Computed values

| Compound | Symmetry | System | Functional | Work function φ [eV] |
|---|---|---|---|---|
| Ag5IrSc6 | No. 65 | (010) slab, 14.3 Å thin film | GGA-PBEsol | 3.72 |